Calculated properties

| Crystal | Symmetry | Case | Functional | Remark | Result |
|---|---|---|---|---|---|
| Mo2CoPtAl8 | R3 | -3% biaxial strain in the (10-10) plane | PBEsol | - | density of states within about 0.4 eV of the Fermi energy 0.379 states/eV per atom; E_strain 24.83 meV per atom; mean in-plane stress σ_∥ (positive = tensile) -9.180 GPa |
| NbWZr2S8 | P3m1, trigonal | - | SCAN+rVV10 | - | density of states within about 0.4 eV of the Fermi energy 0.319 states/eV per atom |
| Sc5Ge3 | P63/mcm, hexagonal | biaxially strained by +3% in the (0001) plane | MS0 | doubtful: the average over energy may be far from the value at the Fermi level itself, and can even change the other way | density of states within about 0.4 eV of the Fermi energy 0.623 states/eV per atom |
| Hf8Ir4As3P | Cm, monoclinic | - | TM | - | density of states within about 0.4 eV of the Fermi energy 0.571 states/eV per atom |
| Ti2CuAl3 | P63/mmc, hexagonal | sheared by +3.6% between the [11-20] and [0001] axes | HSE06 | - | density of states within about 0.4 eV of the Fermi energy 0.359 states/eV per atom; spin polarisation near the Fermi level -33.59 %; maximum spin magnetic moment on a single atom 0.824 μB |
| Ti5NbCu6 | Immm, orthorhombic | in the Ti5NbIr6 lattice | r2SCAN+SOC | - | density of states within about 0.4 eV of the Fermi energy 1.022 states/eV per atom |
| WSi2 | Pnma, orthorhombic | biaxially strained by +0.8% in the (001) plane | r2SCAN | - | density of states within about 0.4 eV of the Fermi energy 0.092 states/eV per atom; E_strain 2.547 meV per atom; mean in-plane stress σ_∥ (positive = tensile) 3.538 GPa |
| polydymite (Ni3S4) | - | P = 8 GPa | LAK | - | density of states within about 0.4 eV of the Fermi energy 0.545 states/eV per atom |
| Ta12RhAuSb2 | Pmm2 | -0.8% biaxial strain in the (001) plane | LDA | - | density of states within about 0.4 eV of the Fermi energy 0.830 states/eV per atom |
| PdPtS4 | Pca21, orthorhombic | in the PdPtSe4 lattice | r2SCAN | doubtful: a control may not isolate what it is meant to, or may not be quite as described | density of states within about 0.4 eV of the Fermi energy 0.561 states/eV per atom |
| Y6IrTeSe | P-62c, hexagonal | - | PBEsol | - | density of states within about 0.4 eV of the Fermi energy 0.975 states/eV per atom |
| Zr4Cu4Si3Ge | Pm, monoclinic | - | PBEsol | - | density of states within about 0.4 eV of the Fermi energy 0.445 states/eV per atom |